DFT results

r²SCAN predicts that ZrSnS₂Se₂ (space group #8) has a cell volume per atom of 26 Å³ per atom.